Within rev-vdW-DF2, the transition state for diffusion of H into the Si-terminated MnP-type RhSi(011) surface (axes b < a < c, the most weakly bound atom of an adsorbed layer of 10.1 H atoms/nm² (8 per cell), with the others left on the surface, between its most stable site up to 2.15 Å deep and that 2.15 to 4.3 Å deep) is found to have a vertical position of H above the clean surface's outermost atoms of -4.12 Å, a H–Rh NN distance of 1.62 Å, a H–Si NN distance of 1.93 Å, a distance from H to its nearest H neighbor in the adlayer of 5.98 Å and an AIM atomic charge q_H of -0.10 e.

Within HSE06, W on Hf's site next to a vacancy of O in monoclinic HfO2 [P21/c] (on the O site with 4 Hf neighbours at a mean 2.20 Å, net spin 1 μB at charge +1 and 2 μB at charge 0) (remark: such energies were too low in their lab check) is found to have an E_em^vert (e⁻ capture, initial q = +1) of 1.13 eV and an E_opt (vertical), electron photoionization to the conduction band from charge 0 of 2.82 eV.

The reaction Si-H* + SbCl3 → Si-SbCl2* + HCl (ligand exchange on a hydrogen-ended surface) on H-saturated Si(100)-(2×1) dimer surface, one H per dimer atom (1.18 nm² cell) was studied in HSE06-D3(BJ)//r²SCAN+rVV10 (remark: not checked against measurements; a lower path may exist), where its ΔE‡ (from the adsorbed state) equals 1.93 eV, its E_TS relative to separated reactants equals 1.27 eV, its reverse barrier height with respect to the products in their adsorbed state equals 1.62 eV and its overall kinetic barrier for reaction and desorption (largest cumulative climb between any state and a later one) equals 1.93 eV.

Within HSE06, interstitial fluorine complexed with a chlorine-for-oxygen substitution in monoclinic zirconium oxide (charge -1, spin 1/2, on the O site with 3 Zr at a mean 2.09 Å, about C1 symmetry, nucleus: O with 4 Zr at 2.12 to 2.27 Å, 2.12 Å from the atom with the most spin) is found to have a ¹⁷O hyperfine coupling (A_xx + A_yy + A_zz)/3 of 1.28 MHz, an anisotropic ¹⁷O hyperfine coupling constant b (A∥ = a + 2b) of -6.29 MHz, a nuclear quadrupole coupling constant of ¹⁷O of -0.46 MHz, an EFG asymmetry parameter η of 0.63, a Voronoi spin population of the atom of 0.065 electrons and an atomic p spin population ρ_p (PAW sphere) of 0.015 electrons.

An aluminum-for-silicon substitution complexed with an aluminum-for-silicon substitution in 4H-carborundum [P63mc, hexagonal] (4H polytype, charge 0, spin 1, on the quasi-cubic site of Si and the quasi-cubic site of Si, about Cs symmetry) was studied in HSE06 (remark: the ground state is unsure; probably depends on the cell's size), where its combined contribution of all aluminum atoms to the net spin magnetisation equals 0.06 electrons, its combined contribution of all carbon atoms to the net spin magnetisation equals 1.91 electrons and its combined contribution of all silicon atoms to the net spin magnetisation equals 0.03 electrons.

The band of the rock of CH3 bonded to Si (mixed with the antisymmetric Si-C stretch of CH3 bonded to Si; the 2nd highest in wavenumber of 3 such; 2 modes per cell) at the reacting site after the step SiMe3(NMe2) → SiMe3* + NMe2* on W(110) bearing 0.5 ML O at threefold hollow sites in a (2×1) arrangement (1.1 nm² cell) was studied in PBEsol (remark: such values missed their lab check in r2SCAN+rVV10; the product may have lower forms), where its mean harmonic wavenumber weighted by IR intensity equals 735 cm⁻¹.

Within r²SCAN on HSE06 geometries, a zirconium-for-silicon substitution complexed with a sulfur-for-oxygen substitution in α-quartz silicon(IV) oxide [P3221, trigonal] (charge +3, spin 1/2, about C1 symmetry, nucleus: O with 2 Si at 1.59 to 1.64 Å, 3.88 Å from the atom with the most spin) (remark: in a test radical the isotropic part was over 25% off the all-electron value) is found to have a ¹⁷O hyperfine coupling (A_xx + A_yy + A_zz)/3 of -3.96 MHz and an anisotropic ¹⁷O hyperfine coupling constant b (A∥ = a + 2b) of -0.86 MHz.

The nearest metal to an H on metal at an O vacancy holding one H (charge -1; with two electrons trapped on metals) in amorphous InGaZnO4 with a low mass density of 5.53 g cm⁻³ was studied in r²SCAN ΔSCF (remark: not checked against measurements; a learned potential made the glass; without the cell's charged background, about 0.2 eV higher per unit of positive charge; some sites may ionize in a larger cell; some sites aren't minima in HSE06; some sites include a lasting rearrangement of the glass; most sites are probably less stable than at charge +1), where its mean shift in Ga 2p core-electron binding energy (ΔCEBE) across 15 sites where the atom is gallium, measured from that element's average in the defect-free film equals -0.03 eV, its minimum Ga 2p core-level shift (CLS) across 15 Ga sites, referenced to the mean Ga binding energy in the defect-free film equals -0.44 eV and its Ga 2p core-level binding energy shift relative to the Ga average in the defect-free film (maximum over 15 sites where the atom is Ga) equals 0.83 eV.

the aqueous-phase hydrolysis of the Si-O linkage by H3O⁺ in the Si(CH3)F2-OSiH3 cluster representing a low-κ organosilicate dielectric (3 further explicit waters, etchant at 1 mol/L, associative path) was studied in LC-ωPBE-D3(BJ)/SMD//B3LYP-D4 (remark: this method missed its lab check; probably too high, as the hydronium must stay beside the bond), where its Gibbs energy change ΔG for forming the prereaction complex from the separated reactants at 25 °C equals 39.6 kJ/mol, its relative Gibbs energy of intermediate 1 (adduct, 25 °C, separated reactants = 0) equals 88.1 kJ/mol, its relative Gibbs energy of TS2 (hydrogen transfer, 25 °C, separated reactants as zero) equals 96.2 kJ/mol, its Gibbs energy ΔG of the 2nd intermediate (addition complex) relative to the infinitely separated reactants at 25 °C equals 87.6 kJ/mol and its G_rel of the product complex (25 °C, reference: infinitely separated reactants) equals 59.0 kJ/mol.

Within DD-RSH-CAM, As on O's site in rhombohedral YOF [R-3m] (remark: an unsure finite-size correction; the carriers may be the host's own; a charge may not be stable; the host's gap may be too wide; this method missed its lab check) is found to have a (5+/7+) level relative to the valence band maximum of 2.60 eV and a (5+/7+) level's depth below the conduction band minimum of 5.93 eV.

Within DD-PBE0, one incorporated water molecule, molecular or as an OH pair, in amorphous Ga-Zn-O with atomic ratio Ga:Zn = 1:2 (at a site beside a void where it rests at charge 0 as two hydroxyls, with O bonded to Ga at 1.86 Å, Ga at 1.88 Å, and O bonded to Zn at 2.01 Å, Zn at 2.06 Å, Zn at 2.07 Å) (remark: a learned potential made the glass; not checked against measurements, and a related check on crystals missed; one site in one model; includes a lasting rearrangement of the glass) is found to have an energy of the dissociated state (two OH groups) relative to the molecular state of -0.31 eV.

the Ge-H cleavage reaction between F⁻(aq) and the GeH2(SiH3)-H cluster model of SiGe (3 further explicit waters, etchant at 1 mol/L, direct path with no adduct) was studied in LC-ωPBE-D3(BJ)/SMD//B3LYP-D4 (remark: this method missed its lab check), where its Gibbs energy of the transition state relative to the separated reactants (Ge-F forms, Ge-O forms, Ge-H breaks and H transfer, 25 °C) equals 174.5 kJ/mol.

A Si atom (in C3H9Si; bonded to 3 C, and to O of the surface) of reacted SiHMe3 (split into C3H9Si (on O) and H (on Ga)) on bare β-Ga2O3(010) (coverage 0.73 per nm²) was studied in HSE06 ΔSCF on r²SCAN+rVV10 geometries (remark: not checked against measurements; the surface is metastable, as it has a lower form; other products may be lower), where its core-level Si 2p3/2 binding-energy shift (relative to Si bonded to H and 3 C in gaseous SiHMe3) equals 0.60 eV.

an O vacancy with 2 La in place of 2 Hf beside it near the interface of monoclinic HfO2(001) on amorphous SiO2 (0.2 Å into the monoclinic HfO2 from interface 1) was studied in HISS (remark: one site in one model; the defect moves or rebonds away from this site; a hybrid's energy for a metal is a doubtful reference; not checked against measurements), where its passivation reaction energy (negative if exothermic) exchanging atoms with double hcp La and hcp Hf (Fermi level at mid-gap of monoclinic HfO2) equals 4.36 eV.

Within PBEsol on HSE06 geometries, a manganese-for-gallium substitution complexed with an aluminum-for-gallium substitution in gallium mononitride (GaN) (charge -1, spin 5/2, about C1 symmetry, nucleus: Ga with 4 N at 1.91 to 1.96 Å, 3.19 Å from the atom with the most spin) (remark: the isotropic part lacks core polarization) is found to have an isotropic hyperfine parameter a(⁶⁹Ga) of 11.9 MHz and a b(⁶⁹Ga) (axial hf term, A∥ = a + 2b) of 0.63 MHz.

The oxygen vacancy complexed with a silicon-for-germanium substitution in rutile germanium oxide (charge +1, spin 1/2, about C2v symmetry, nucleus: Si with 5 O at 1.67 to 1.76 Å, part of the defect, 3.76 Å from the atom with the most spin) was studied in DD-PBE0 on HSE06 geometries (remark: this charge is never the stable one), where its Voronoi spin population of the atom equals 0.030 electrons.

The band of the symmetric Rh-F stretch of F bonded to three Rh (one mode per cell) at the reacting site before the step F* + H* → HF (earlier: HF dissociates at a bond to H) on Rh(111) with no preadsorbed species (1.0 nm² cell) was studied in r²SCAN+rVV10 (remark: such values missed their lab check in r2SCAN+rVV10), where its harm. freq. equals 366 cm⁻¹ and its vibrational wavenumber in the harmonic approximation with hydrogen exchanged for deuterium equals 366 cm⁻¹.

Within r²SCAN+rVV10, the reaction F(g) → F(surface) on F-adsorbed Ru(10-10) (θ = 17.4 F/nm², initially adsorbate-free surface) (0.92 nm² cell) (remark: this method missed its lab check; a rebuilt layer, which a real surface needn't reach; its electronic state is in doubt; r2SCAN+rVV10's magnetism here may be an artefact) is found to have a mean reaction energy between zero coverage and this coverage of -3.87 eV.

Within DD-PBE0 on HSE06 geometries, a silicon-for-boron substitution complexed with a silicon-for-boron substitution in h-boron nitride (at the measured lattice, charge +1, spin 1/2, about C1 symmetry, nucleus: N with 2 B at 1.43 to 1.44 Å and 1 Si at 1.70 Å, 1.7 Å from the atom with the most spin) is found to have an isotropic part of the nitrogen-14 hyperfine tensor of 19.0 MHz, a ¹⁴N anisotropic hyperfine constant b (A∥ = a + 2b) of 3.16 MHz, a ¹⁴N nuclear quadrupole coupling constant of -1.26 MHz and a Voronoi spin population of the atom of 0.058 electrons.

Within HSE06 on r²SCAN+rVV10 geometries, the Ruddlesden–Popper (RP) compound Sr4Zr3O10 ((001) film at -2% biaxial strain, space group P21/c) (remark: not checked against measurements; the Ruddlesden-Popper cell can't hold tilts that may lower it) is found to have a theoretical energy band gap of 5.48 eV.

Within r²SCAN, lanthanum hopping between interstitial positions in cubic scandium(III) oxide [Ia-3, cubic] (path: the lowest for long-range travel, charge +3) (remark: a rival form or path lies close; it may have changed its form; not checked against measurements) is found to have an activation energy for migration in the most favorable orientation, (001) biaxial strain of -2% of 2.602 eV.

An yttrium-for-zirconium substitution complexed with an aluminum-for-zirconium substitution in hafnium zirconate (HfZrO4) [Pc, monoclinic] (polar orthorhombic phase, Hf and Zr in alternate (001) planes, charge -1, spin 1/2, about C1 symmetry, nucleus: Zr with 7 O at 2.06 to 2.25 Å, 3.6 Å from the atom with the most spin) was studied in r²SCAN on HSE06 geometries (remark: this charge is never the stable one; the isotropic part is numerically unsure by about 3 MHz; the isotropic part lacks core polarization; in a test radical the isotropic part was over 25% off the all-electron value), where its ⁹¹Zr isotropic hyperfine coupling constant equals 5.34 MHz.

Within r²SCAN, a V_O + H + F complex near the a-SiO2/a-InGaZnO4 interface (3.3 Å into the amorphous InGaZnO4 from interface 1) (remark: one site in one model; this method missed its lab check) is found to have an O-H bond length, charge state +2 of 0.972 Å, an oxygen–hydrogen harmonic stretching wavenumber, charge state +2 of 3590 cm⁻¹, a fundamental O-H stretch frequency (anharmonic), charge state +2 of 3362 cm⁻¹, a harmonic O-D stretching-mode wavenumber in the +2 charge state of 2614 cm⁻¹ and an anharmonic O-D LVM wavenumber, q = +2 of 2493 cm⁻¹.

Within r²SCAN ΔSCF on r²SCAN+rVV10 geometries, a surface Ta atom (bonded to 10 Ta, and to 2 C and Mo of the adsorbate; level with the adsorbate-free surface's top heavy atom; one of 2 alike) beside intact adsorbed Mo(CO)6 on bare (110)-oriented tantalum surface (coverage 0.81 per nm²) (remark: its lab check passed, but had no case like this) is found to have a Ta 4f7/2 BE (vs. E_F, one-point calibration to experiment) of 22.20 eV, a Ta 4f7/2 core-level shift with respect to the substrate line of 0.63 eV, an initial-state contribution to the Ta 4f7/2 core-level shift relative to the substrate peak of 0.45 eV and a Ta 4f7/2 final-state shift vs. the substrate line of 0.18 eV.